{"compound": "copper hafnium tin sulfide (CuHfSn₂S₅)", "space_group": "Cmc2₁, no. 36", "method": "r2SCAN", "copper 3d density of states at the Fermi energy per eV per copper atom": 0.89, "hafnium 5d density of states at the Fermi energy per eV per hafnium atom": 0.15, "tin 5s density of states at the Fermi energy per eV per tin atom": 0.17, "tin 5p density of states at the Fermi energy per eV per tin atom": 0.093, "sulfur 3p density of states at the Fermi energy per eV per sulfur atom": 0.42}
{"compound": "intermetallic Ta₃Mo", "space_group": "Cmmm, no. 65", "method": "r2SCAN", "atomic volume [Å^3/atom]": 17.4}